Computed values

tetragonal EuFCl [P4/nmm, #129]; HSE; calculated band-gap energy: 3.28 eV